Calculated properties

- α-cristobalite SiO2(101) with a single-silanol density of 4.9 nm⁻², band of the antisymmetric deformation of CH3 bonded to C (mixed with the scissor of CH2 bonded to C and N; 4 modes per cell) at the reacting site after the step O-H* + SiMe3(NEt2) → O-SiMe2(NEt2)* + CH4, 1.6 nm² supercell: DFT-PBEsol (remark: such values missed their lab check in r2SCAN+rVV10; the product may have lower forms) mean harmonic wavenumber weighted by IR intensity 1413 1/cm